Calculations on interstitial oxygen adjacent to a substitutional tungsten impurity at the hafnium site in HfZrO<sub>4</sub> in Pc (polar orthorhombic phase, Hf and Zr in alternate (001) planes, charge 0, on the O site with 2 Hf at 2.04 to 2.13 Å and 1 Zr at 2.17 Å, atom: W with 7 O at 1.84 to 2.22 Å, part of the defect) with HSE06 ΔSCF on r²SCAN geometries (remark: such values missed their lab check, which had only other elements) yield a W 4f BE shift referenced to the tungsten-on-hafnium defect with charge +2 of -0.85 eV.
With r2SCAN meta-GGA, we obtain for an O atom (bonded to 1 Ga and 2 Zn; 2.82 Å from the defect) at an O vacancy (charge 0; the missing O was bonded to 3 Ga; nearest metals Ga at 1.4 Å, Ga at 1.7 Å, Ga at 2.1 Å, Ga at 3.5 Å and Ga at 3.5 Å) in amorphous In-Ga-Zn-O (In:Ga:Zn = 1:3:2) (remark: such values missed their lab check; a learned potential made the glass) an electric quadrupole coupling constant C_Q of the O-17 nucleus of 5.58 MHz and an electric field gradient asymmetry parameter of 0.36.
Calculations on the aqueous cleavage of the Si-Si bond of Si(OSiH3)3-SiH3 (a cluster model of silicon under its native oxide) by HF (microsolvated by 3 extra waters, 1 mol/L etchant, associative route) with ωB97M-V/C-PCM//B3LYP-D4 (remark: this method missed its lab check; the change with temperature is unreliable) yield a log10 of the Eyring rate constant per bond (s⁻¹) at 80 °C and 1 M etchant of -6.0.
With r²SCAN+rVV10, we obtain for Al<sub>0.75</sub>Sc<sub>0.25</sub>N, layered hexagonal, buckling suppressed by constraint, Y dopant on 8.33% of cation sites (pinned to the wurtzite polymorph's (0001) surface mesh, biaxial in-plane strain of +1%, cation disorder from a single Al<sub>32</sub>Sc<sub>12</sub>Y<sub>4</sub>N<sub>48</sub> SQS) a Bader charge of Al (average) of 2.51 e, a Bader charge of Y (average) of 1.93 e, a Bader charge of Sc (average) of 1.86 e and a Bader charge of N (average) of -2.30 e.
With DLPNO-CCSD(T)/CBS//B3LYP-D4 plus ωB97M-V/SMD solvation, we obtain for the aqueous cleavage of the Si-Si bond of SiH(OH)2-SiH3 (a cluster model of silicon) by F⁻ (3 further explicit waters, etchant at 1 mol/L, associative path) (remark: this method missed its lab check; the change with temperature is unreliable) a log10 of the Eyring rate constant per bond (s⁻¹) at 80 °C and 1 M etchant of 4.8.
Calculations on the gas-phase reaction Ru(chd)(CO)2 + SiH3NHSiH3 → RuH(N(SiH3)2)(chd)(CO)2 (second reactant: a molecular model of an imide bridge; surface modeled: silicon nitride; chd: 1,3-cyclohexadiene) with ωB97X-D3(BJ) (remark: the new group bends back onto the metal, which a surface may not allow; a species has a lower, rearranged form) yield a partial charge on the product's ruthenium atom (Hirshfeld scheme) of 0.30 e.
With rev-vdW-DF2, we obtain for an ordered monolayer of the alkyne C6H10 (R-C≡CH → RCC* + ½ H2, R = butyl) on bare Mo(110) (3.58 molecules per nm², 1 per cell) (remark: not checked against measurements) a ΔE<sub>rxn</sub> per molecule (vs uncoated surface + gas, negative if favourable) of -3.75 eV, a SAM formation energy per area vs the unfunctionalized surface and gas-phase precursor (favorable when negative) of -13.4 eV/nm² and a bare-substrate work function of 4.86 eV.
With r²SCAN + Boltzmann transport, we obtain for ScGe2 in Cmcm (remark: this method missed its lab check) an electrical resistivity due to phonon scattering at 295 K, current along a of 19.2 μΩ-cm, a b-axis phonon-limited resistivity at 295 K of 31.7 μΩ-cm, a phonon-limited electrical resistivity along c at 295 K of 13.3 μΩ-cm and a direction-averaged phonon-limited resistivity at 295 K of 18.9 μΩ-cm.